PBEsol run on HfNb₃ (space group P4/mmm, tetragonal) finished: volume = 18.3 Å³/atom
HSE06 run on Sc₃Se₂S (space group Immm, orthorhombic), [001] axis strained uniaxially by +1% finished: volume = 19.4 Å³/atom
r²SCAN+rVV10 run on Zn₂AsBr (space group I4̄2d, tetragonal) finished: volume = 24.4 Å³/atom
SevenNet-l3i5 (machine-learned potential) run on V₂Ru₂Pt₃Au (space group Fmmm, orthorhombic) (remark: doubtful: the cell and its end members may not have kept one structure) finished: energy of mixing from VRuPt2 and VRuAu2 in the P4/mmm structure = 0.808 meV/atom
PBEsol+U run on SrVO₂ (space group C2/m, monoclinic) finished: largest spin moment on one atom = 2.538 μB
r2SCAN run on TaRuNiCu (space group Pmmm) finished: volume = 13.2 Å³/atom
r2SCAN run on ordered Sc₀.₈Ga₀.₂N (space group Immm, orthorhombic) finished: electron effective mass = 0.32 m_e
BEEF-vdW run on Cu₂HfP₂ (space group P3̄m1, trigonal) finished: volume = 15.6 Å³/atom